Computed values

According to r2SCAN+rVV10, Y6Sb2AsTe3 (space group C2/m) has a real part ε_1 of the complex permittivity for 633 nm light of 6.2 and an imaginary permittivity ε″ at 633 nm of 4.3.
According to r2SCAN+rVV10, C7H4N4O3Zn (space group P21/c) has a 3d orbital population per Zn atom (occupied states) of 9.9, an occupied Zn 3d band center relative to the valence band maximum of -4.98 eV, a 2p orbital population per C atom (occupied states) of 2.3, an occupied C 2p band center relative to the valence band maximum of -5.96 eV, a 2p orbital population per O atom (occupied states) of 4.8 and an occupied O 2p band center relative to the valence band maximum of -3.65 eV.
At the r²SCAN level, AuSc5Se4 (space group I4/m) shows a D(E_F) with spin-orbit interaction of 0.35 per eV per atom.
At the r²SCAN level, La2Cu3ZnGe4 (space group P-4m2) (remark: metallic, and in good metals electrons carry most of the heat) shows a bulk modulus divided by modulus of rigidity of 1.92, a v_l of 4.70 km/s, a transverse elastic wave velocity v_t of 2.61 km/s, an average acoustic velocity of 2.90 km/s, a Debye temperature of 327 K and a minimum lattice thermal conductivity κ_min of 0.79 W/mK.
At the r2SCAN+rVV10 level, CsBiSnS3 (space group P21/m) shows an absolute value of eQV_zz/h at the bismuth nucleus of 35.2 MHz, a highest ν_NQR(Bi) of 5.38 MHz, an electric field gradient V_zz at Sn of -15.5 ×10²¹ V/m² and a η of the EFG at Sn of 0.02.
At the r²SCAN level, Y2Cu2Al (space group Immm) shows a d ln M/d ln V of 1.35 and a bulk modulus B of 82.8 GPa.
At the r2SCAN+rVV10 level, Ca6Bi3As (space group P21/c) shows a bulk modulus divided by modulus of rigidity of 2.25, a v_l of 3.43 km/s, a transverse elastic wave velocity v_t of 1.81 km/s, an average acoustic velocity of 2.03 km/s, a Debye temperature of 185 K and a minimum lattice thermal conductivity κ_min of 0.37 W/mK.
According to r2SCAN+rVV10, Tl4SeS2 (space group Cmcm) has a L* of 64, an a* coordinate in CIELAB color space of 3, a CIE b* of 2 and a chroma (C*_ab) of 3.
At the r²SCAN level, MgAg4Sb2 (space group R-3m) shows an average imaginary part of the interband relative permittivity (800–2500 nm) of 13.
At the r²SCAN level, Pr4O4Se3 (space group Amm2) shows an average Bader charge of Pr of 2.11 e, an average Bader charge of O of -1.40 e and an average Bader charge of Se of -0.94 e.
According to r²SCAN, Y6SiSe5 (space group C2/m) has a C46 of 22.2 GPa.
According to r2SCAN+rVV10, K4OIBr (space group I4mm) has an enthalpy of formation of -1.59 eV atom⁻¹.